Simulation summary

| compound | symmetry | case | functional | remark | result |
|---|---|---|---|---|---|
| SrBiO3 | C2/c | - | r²SCAN | - | mean longitudinal polar phonon 50 meV |
| InZnON | Pmc21 | - | r²SCAN | - | largest shear thickness coupling k2 8.6 %; largest clamped film e31f 1.07 C/m²; largest harvesting figure 10.1 GPa |
| Fe4O16As3 | P-43m | - | r²SCAN+U | has imaginary modes | most imaginary phonon frequency -226 cm-1; highest phonon frequency 894 cm-1 |
| matlockite-type BaBrF | P4/nmm | calculated at 300 K | r²SCAN+rVV10 | - | frequency below which heat is carried in 100 nm grains (50%) 63 cm-1; frequency below which heat is carried in 100 nm grains (90%) 110 cm-1 |
| Cu2CdSnTe3Se | Cm | at 300 K | r²SCAN+rVV10 | - | lattice thermal conductivity within one 100 nm grain (a) 2.4 W/(m K); lattice thermal conductivity within one 100 nm grain (b) 2.4 W/(m K); lattice thermal conductivity within one 100 nm grain (c) 1.9 W/(m K) |
| platinum selenide (PtSe4) | P21/c | calculated at 600 K | r²SCAN+rVV10 | metallic, and in good metals electrons carry most of the heat; the lattice part leaves out scattering by electrons, so may be too high | lattice thermal conductivity (a) 0.67 W/(m K); lattice thermal conductivity (b) 4.2 W/(m K); lattice thermal conductivity (c) 3.0 W/(m K) |
| NbCu3Se2S2 | Cmm2 | - | r²SCAN | - | electronic permittivity 6.56; ionic permittivity 0.29; refractive index 2.56; birefringence 0.036; reflectance below the gap 0.192; electronic polarisability 26.8 Å³ per formula unit |
| aluminum vanadium oxide (AlVO4) | P-1 | calculated at 600 K | r²SCAN | - | frequency below which heat is carried (50%) 69 cm-1; frequency below which heat is carried (90%) 241 cm-1 |
| VNa3O3S | R3c | - | r²SCAN | - | rms displacement along one axis at 298 K (Na) 0.137 Å; rms displacement along one axis at 298 K (V) 0.102 Å; rms displacement along one axis at 298 K (O) 0.128 Å; rms displacement along one axis at 298 K (S) 0.123 Å |
| Y2Ba9Si6O24 | R-3 | - | r²SCAN | - | highest polar longitudinal frequency 1060 cm-1 |
| SnSrB2S6 | R-3 | calculated at 300 K | r²SCAN | - | cubic forces at classical thermal displacements percent of harmonic 18; four phonon percent of heat carrying phonons scattering 22; tunnelling percent of conductivity 15 |
| CaRuO3 | Pnma | at 600 K | r²SCAN | metallic, and in good metals electrons carry most of the heat; the lattice part leaves out scattering by electrons, so may be too high | lattice thermal conductivity (a) 4.5 W/(m K); lattice thermal conductivity (b) 4.3 W/(m K); lattice thermal conductivity (c) 4.0 W/(m K) |
| FeSi | Pm-3m | at 600 K | r²SCAN | - | median free path (heat carriers) 11 nm; median speed (heat carriers) 3.8 km/s; median lifetime (heat carriers) 2.8 ps |
| V3O4F2 | Pmn21 | - | PBEsol+U | - | largest longitudinal e 0.12 C/m²; largest longitudinal d 1.4 pC/N; largest shear d 3.1 pC/N; size of hydrostatic d 0.3 pC/N; largest longitudinal g 6.0 mV m/N; largest thickness coupling k2 0.0 % |
| O3-type CrKO2 | - | - | r²SCAN+U | - | mean on site force constant (K) 80 N/m; mean on site force constant (Cr) 327 N/m; mean on site force constant (O) 194 N/m |
| antifluorite Rb2O | - | - | r²SCAN+rVV10 and r²SCAN | - | electron Frohlich coupling 2.19; electron polaron binding 88 meV; electron polaron mass 0.55 m_e; hole Frohlich coupling 7.01; mean longitudinal polar phonon 39 meV |